{"formula": "Y9RhTe8", "sg": "R-3", "xc": "r²SCAN+rVV10", "bulk modulus [GPa]": 57}
{"formula": "MgHf2TiN4", "sg": "P3121", "xc": "r2SCAN", "shear modulus [GPa]": 185, "Young's modulus [GPa]": 446}
{"formula": "InAlSiS4", "sg": "I222", "xc": "PBEsol", "bulk modulus [GPa]": 22}
{"formula": "Zr3Nb2Ga3C", "sg": "P63/mcm", "xc": "r2SCAN", "shear modulus [GPa]": 92, "Young's modulus [GPa]": 228}